compound  system  functional  remark  result
unpassivated, adsorbate-free Si(001) surface, 2×1  reaction SiH4(g) → SiH3* + H* (dissociative adsorption; SiH3 goes to the P atom and H to the Si atom) at the two atoms of one dimer (bare Si and bare P), A = 2.36 nm² per surface cell  r²SCAN+rVV10  -  zero-point energy correction to the activation energy from the adsorbed state -0.01 eV; zero-point vibrational energy (ZPVE) correction to the TS energy, relative to the separated reactants 0.03 eV; zero-point correction to E_ads before reaction 0.03 eV; zero-point vibrational energy (ZPVE) correction to the reaction energy of the product relative to the separated reactants 0.06 eV
am-SiO2 with 4.1 F per nm² of surface  etch step (*O)2SiF2 + Cl(g) → (*O)SiClF2 + *O• (Cl• breaking the Si-O back bond, from the Si side; once the site has reacted with 1 HF), four-coordinate silicon site, initial bond distances 1.56 and 1.57 Å to fluorine, 1.60 and 1.60 Å to oxygen, 1.45 nm² cell  r²SCAN+rVV10  one patch of a glass that a learned potential made; one site of one small amorphous model; the surface is metastable, as it has a lower form  zero-point correction to the activation barrier from the adsorbed state -0.03 eV
Si0.5Ge0.5(100)-(2×1) with one H per dimer atom  etch step (*Si)2GeF2 + HF(g) + H2O(g) → (*Si)GeF3 + *SiH + H2O(g) (HF breaking the Ge-Si back bond, with H2O as the proton's relay; once the site has reacted with 1 HF), four-coordinate germanium site, initial bond distances 1.74 and 1.76 Å to fluorine, 2.39 and 2.39 Å to silicon, 1.22 nm² cell  r²SCAN+rVV10  one random arrangement of the alloy  zero-point correction to the activation barrier from the adsorbed state -0.14 eV; ZPE correction to ETS (referenced to separated reactants) 0.05 eV; zero-point contribution to E_coads of both molecules before reaction 0.18 eV; zero-point vibrational energy correction to the overall reaction energy, separated reactants to separated products 0.02 eV
GaAs(100)-(2×2), ending in As dimers with one H each  etch step *AsH + HBr(g) → Br (on 2 Ga) + *AsH-H (HBr splitting its H-Br bond), surface area of 1.28 nm² per cell  r²SCAN+rVV10  -  zero-point correction to the activation barrier from the adsorbed state -0.06 eV; ZPE correction to ETS (referenced to separated reactants) -0.03 eV; ΔZPE of adsorption before reaction 0.03 eV; zero-point vibrational energy correction to the reaction energy, separated reactants to product 0.05 eV
hydroxylated monoclinic ZrO2(-111), with 4.5 bridging OH per nm²  reaction O-H* + WF6 → O-WF5* + HF (first ligand exchange), in-plane supercell area of 1.33 nm²  r²SCAN+rVV10  other bonds change too  zero-point correction to the activation barrier (from the start of the path) -0.11 eV; ZPE contribution to the barrier height measured from the separated reactants -0.05 eV; change in zero-point energy from isolated reactants to isolated products -0.06 eV
hydroxylated hexagonal La2O3(0001) with a surface OH concentration of 10.0 × 10¹⁴ cm⁻²  reaction O-H* + AlMe2Cl → O-AlMeCl* + CH4 (first ligand exchange), A = 1.20 nm² per surface cell  r²SCAN+rVV10  -  zero-point energy correction to the activation energy from the adsorbed state -0.07 eV; zero-point vibrational energy (ZPVE) correction to the TS energy, relative to the separated reactants -0.01 eV; zero-point correction to E_ads before reaction 0.06 eV; zero-point vibrational energy (ZPVE) correction to the reaction energy between separated reactants and separated products 0.06 eV
bare Si(100), with buckled dimers (p(2×2))  etch step (*Si)2(*SiBr)SiBr → the surface without it + SiBr2(g) (SiBr2 leaving, with its neighbour's Br; once the site has reacted with 1 Br2), 1.18 nm² cell  r²SCAN+rVV10  it's only for a move to another site; the saddle covers only part of the step; the saddle may be that of another motion  ZPE(TS) − ZPE(IS) -0.07 eV
bare Mo(110) surface  reaction F* + BF2* → BF3 (ligand's removal by a reducing agent's fragment; following BF3 → BF2* + F*; the grafted B is bonded to two Mo of the surface), A = 1.12 nm² per surface cell  r²SCAN+rVV10  -  E_ZPE(TS) − E_ZPE(initial state) 0.00 eV; zero-point correction to ΔE_rxn, to the separated products 0.06 eV
a-Si3N4 slab carrying 4.3 F and 4.3 NH per nm² of surface  etch step (*N)2SiF2 + HF(g) + NH3(g) → (*N)SiF3 + *NH + NH3(g) (HF breaking the Si-N back bond, with NH3 as the proton's relay; once the site has reacted with 1 HF), cleavage of the 1.72 Å bond of the Si initially coordinated by F at 1.58 and 1.58 Å and N at 1.72 and 1.74 Å, cell area 1.16 nm²  r²SCAN+rVV10  a lower adsorbed state, with the proton already passed, may exist; one patch of a glass that a learned potential made; one site of one small amorphous model; the surface is metastable, as it has a lower form  ZPE correction to the activation energy from the adsorbed state -0.04 eV; zero-point vibrational energy (ZPVE) correction to the coadsorption energy of the two unreacted molecules 0.15 eV
OH-covered wurtzite ZnO(0001) with 5.6 bridging OH groups per nm²  reaction O-H* + InEt3 → O-InEt2* + C2H6 (first ligand exchange), A = 1.08 nm² per surface cell  r²SCAN+rVV10  the polar slab has an unscreened field  zero-point correction to the activation barrier (from an intermediate) -0.12 eV; zero-point vibrational energy (ZPVE) correction to the TS energy, relative to the separated reactants 0.03 eV; zero-point correction to E_ads before reaction 0.04 eV; zero-point vibrational energy (ZPVE) correction to the reaction energy between separated reactants and separated products 0.08 eV
Ge(100)-(2×1):Cl with one Cl on each dimer atom  etch step (*Ge)2(*GeCl)GeCl + Cl2(g) → (*Ge)2GeCl2 + *GeCl2 (Cl2 breaking the Ge-Ge dimer bond), surface area of 1.28 nm² per cell  r²SCAN+rVV10  its electronic state is in doubt  zero-point correction to the activation barrier from the adsorbed state -0.03 eV; ZPE correction to ETS (referenced to separated reactants) -0.02 eV
clean Si(001)-2×1, strained by +1.5% in its plane  reaction S (adatom) + Si (top layer) → S (top layer) + Si (adatom) (an adatom's exchange into the top layer), 2.44 nm² cell  r²SCAN+rVV10  a bare dimer is flat rather than buckled in some state; a structure isn't fully relaxed; its electronic state is in doubt; on this stretched face a flat dimer may be lower  E_ZPE(TS) − E_ZPE(initial state) -0.05 eV
bare anatase TiO2 (001) slab  etch step CF4(g) → CF3 (on 1 O and 1 Ti) + F (on 1 Ti) (CF4 breaking its C-F bond), surface area of 1.28 nm² per cell  r²SCAN+rVV10  the saddle covers only a later part of the step  zero-point correction to the activation barrier from the adsorbed state -0.02 eV; ZPE correction to ETS (referenced to separated reactants) 0.00 eV
clean GaN(0001) with N adatoms, strained by +3.0% in its plane  reaction 2 N (adatoms) → N2(g) (desorption of a group V dimer) at two adatoms in neighbouring hollows (bare N and bare N), not counting the cost of moving one adatom there from the 2×2 pattern, 1.11 nm² cell  r²SCAN+rVV10  the surface rearranged as it relaxed  E_ZPE(TS) − E_ZPE(initial state) -0.08 eV; zero-point correction to ΔE_rxn, to the separated products -0.10 eV
bare RuAl(110)  etch step HF(g) → F (on 1 Al) + H (on 1 Al and 2 Ru) (HF breaking its H-F bond), 1.00 nm² cell  r²SCAN+rVV10  r2SCAN+rVV10's magnetism here may be an artefact  zero-point correction to the activation barrier from the adsorbed state -0.11 eV; ZPE correction to ETS (referenced to separated reactants) -0.08 eV; ΔZPE of adsorption before reaction 0.03 eV; zero-point vibrational energy correction to the reaction energy, separated reactants to product -0.02 eV
(111) surface of rhodium carrying 1.0 Cl per nm² on the terrace  etch step *Rh + *Cl → RhCl(g) (the Rh is an adatom, and takes Cl from the terrace), surface area of 0.99 nm² per cell  r²SCAN+rVV10  its electronic state is in doubt; r2SCAN+rVV10's magnetism here may be an artefact  ZPE(TS) − ZPE(IS) -0.02 eV
glassy HfF4  ligand transfer F* + Al(CH3)3 → CH3* + AlF(CH3)2, which hands CH3 to a top Hf atom (originally bonded to 6 F), surface area of 1.39 nm² per cell  r²SCAN+rVV10  one site of one small amorphous model  zero-point correction to the activation barrier from the adsorbed state -0.02 eV; ZPE correction to ETS (referenced to separated reactants) 0.09 eV; ΔZPE of adsorption before reaction 0.11 eV; zero-point vibrational energy correction to the overall reaction energy, separated reactants to separated products -0.01 eV
adsorbate-free monoclinic HfO2(-111)  reaction HfCp(NMe2)3 → Hf(C5H5)(NMe2)2* + NMe2* (dissociative adsorption), A = 1.31 nm² per surface cell  r²SCAN+rVV10  a more strongly bound state lies off this path; the saddle covers only a later part of the step; the saddle may be that of another motion  zero-point energy correction to the activation energy from the adsorbed state -0.04 eV
Cu(100) with 3.9 Cl per nm² on its terrace  etch step *CuCl + *Cl → CuCl2(g) (the Cu is an adatom, and takes Cl from the terrace), 1.01 nm² cell  r²SCAN+rVV10  -  ZPE(TS) − ZPE(IS) -0.01 eV
amorphous Ta2O5 with a surface OH concentration of 4.7 per nm²  reaction O-H* + AlMe3 → O-AlMe2* + CH4 (first ligand exchange), A = 1.27 nm² per surface cell  r²SCAN+rVV10  one patch of a glass that a learned potential made  zero-point energy correction to the activation energy from the adsorbed state -0.07 eV; zero-point vibrational energy (ZPVE) correction to the TS energy, relative to the separated reactants -0.02 eV; zero-point correction to E_ads before reaction 0.05 eV; zero-point vibrational energy (ZPVE) correction to the reaction energy between separated reactants and separated products 0.07 eV
bare W(110) surface  reaction SiH3* → SiH2* + H* (further dissociation; following SiH4 → SiH3* + H*; the grafted Si is bonded to three W of the surface), A = 1.13 nm² per surface cell  r²SCAN+rVV10  -  E_ZPE(TS) − E_ZPE(initial state) -0.05 eV; difference in zero-point energy between products and reactants (products minus reactants) -0.01 eV
2×2-reconstructed In0.25Ga0.75N(0001) surface with N adatoms and H coverage  reaction Mg(C5H5)2(g) + H* → MgC5H5* + C5H6(g) (exchange with a surface group; the molecule's C atom bonds to the surface group's H atom, and the rest of the molecule stays on the surface) at a surface N adatom, A = 1.11 nm² per surface cell  r²SCAN+rVV10  one random arrangement of the alloy  zero-point energy correction to the activation energy from the adsorbed state -0.12 eV; zero-point vibrational energy (ZPVE) correction to the TS energy, relative to the separated reactants -0.12 eV; zero-point correction to E_ads before reaction 0.01 eV; zero-point vibrational energy (ZPVE) correction to the reaction energy between separated reactants and separated products -0.04 eV
fluorinated α-Al2O3(0001) with 15.3 F/nm²  ligand transfer F* + AlCl(CH3)2 → Cl* + AlF(CH3)2, which hands Cl to a top Al atom (originally bonded to 3 O and 3 F; already with 1 Cl in place of as many F), surface area of 1.37 nm² per cell  r²SCAN+rVV10  -  zero-point correction to the activation barrier from the adsorbed state 0.01 eV; ZPE correction to ETS (referenced to separated reactants) 0.05 eV; ΔZPE of adsorption before reaction 0.03 eV
clean Si0.25Ge0.75(001)-2×1  reaction SiH4(g) → SiH3* + H* (dissociative adsorption) at the two atoms of one dimer (bare Si and bare Si), 2.51 nm² cell  r²SCAN+rVV10  one random arrangement of the alloy  zero-point energy correction to the activation energy from the adsorbed state -0.02 eV; zero-point vibrational energy (ZPVE) correction to the TS energy, relative to the separated reactants 0.02 eV; zero-point correction to E_ads before reaction 0.03 eV; zero-point vibrational energy (ZPVE) correction to the reaction energy of the product relative to the separated reactants 0.05 eV